Calculated properties

Task: estimate the HSE06 result for a beryllium atom occupying an aluminum lattice site (Be(Al)) in sapphire (aluminum oxide) (charge +1, spin 1, about C1 symmetry, nucleus: Al with 6 O at 1.84 to 2.02 Å, 1.98 Å from the atom with the most spin).
Answer: quadrupole coupling constant CQ(²⁷Al) 5.04 MHz, EFG asymmetry parameter η 0.77, N↑ − N↓ in the atom's Voronoi cell -0.011 electrons, net s-electron spin within the atom's projector augmented-wave sphere -0.003 electrons, PAW-sphere p spin population of the atom -0.006 electrons and d-orbital spin population in the atom's PAW sphere -0.003 electrons

Q: What does PBEsol on HSE06 geometries give for the zinc–zinc complex (Zn(Al)–Zn(Al)) in AlN (aluminum nitride) (charge 0, spin 1, about Cs symmetry, nucleus: Al with 4 N at 1.87 to 1.90 Å, 1.87 Å from the atom with the most spin, mean of 2 alike) (remark: not a gapped ground state in this method; sensitive to the k-mesh)?
A: The quadrupole coupling constant CQ(²⁷Al) is 3.93 MHz and the N↑ − N↓ in the atom's Voronoi cell is 0.003 electrons.